First-principles data

## BaNb4O6 in P4/mmm
PBEsol+DMFT results
calculated band-gap energy: 0.00 eV

## CrPS₃ in C2/m, with the lattice vectors of CrPSe₃
DFT-r2SCAN results
calculated band-gap energy: 0.00 eV

## Hg4Zn2S3Te3 in P3m1
DFT-PBEsol results
calculated band-gap energy: 0.00 eV

## PbHgS₂ in P3m1
SCAN results
calculated band-gap energy: 0.86 eV